Calculated properties

PET-MAD-S 1.6 (machine-learned potential) gives monoclinic Ta5W [C2/m] a formation energy of 0.0 eV atom⁻¹. optB88-vdW gives SrMg2S3 [P-3m1] a formation energy of -2.0 eV atom⁻¹. r²SCAN+rVV10 predicts that rhombohedral ordered Mg0.25Cd0.75S0.5Se0.5 [R3m] has a formation energy of -1.0 eV atom⁻¹. DFT (PBEsol) predicts that tetragonal LiAcPb2Se4 [I4/mmm] has a formation energy of -1.1 eV atom⁻¹. MACE-MPA-0 (machine-learned potential) gives tetragonal Y2NiN2 [I4/mmm] a formation energy of -1.3 eV atom⁻¹. DFT (r2SCAN) gives rhombohedral CsAu2RhCl6 [R-3] a formation energy of -0.8 eV atom⁻¹. hybrid DFT (HSE06) predicts that hexagonal SrZn5 [P6/mmm] has a formation energy of -0.2 eV atom⁻¹. DFT (r2SCAN) gives monoclinic Si3CO8 [C2] a formation energy of -2.4 eV atom⁻¹. PET-OMat-S (machine-learned potential) predicts that cubic Rb3AlH6 [Fm-3m] has a formation energy of -0.2 eV atom⁻¹. MACE-MPA-0+D3(BJ) (machine-learned potential) predicts that tetragonal RbLiMgS2 [I-4m2] has a formation energy of -1.5 eV atom⁻¹. DFT (r2SCAN) predicts that rhombohedral Na2SrGeCl6 [R3] has a formation energy of -1.9 eV atom⁻¹. DFT (r2SCAN) predicts that Cr2NiPt5 [I4/mmm] has a formation energy of -0.3 eV atom⁻¹. hybrid DFT (HSE06) predicts that Hf2NbSb [P4/mmm] has a formation energy of -0.4 eV atom⁻¹. PET-OMat-S (machine-learned potential) predicts that monoclinic Al2TeS2 [Cc] has a formation energy of -0.8 eV atom⁻¹. hybrid DFT (HSE06) predicts that monoclinic TlCdFI2 [P2_1/m] (remark: doubtful: it includes the strain energy of another functional's geometry) has a formation energy of -1.2 eV atom⁻¹. SevenNet-0 (machine-learned potential) gives trigonal Co2Si2Ge [P-3m1] a formation energy of -0.3 eV atom⁻¹.